Simulation summary

formula, space group, method, remark, result
(0001)-oriented Ag10Hg3In3 surface, P-3m1, RPBE, "on (0001), S next to Ag, H to Hg", dissociative adsorption barrier of gas-phase H2S (RPBE) 1.48 eV; DFT-RPBE transition state energy for dissociative chemisorption of H2S 1.48 eV
(0001)-oriented CoNi2 surface, P63/mmc, RPBE, "on (0001), next to Ni", "dissociative adsorption barrier of gas-phase H2S (RPBE) 0.03 eV; dissociation barrier of adsorbed H2S (RPBE) 0.15 eV; DFT-RPBE transition state energy for dissociative chemisorption of H2S 0.03 eV; E_ads(dissociated H2S, adjacent fragments, RPBE) -1.00 eV"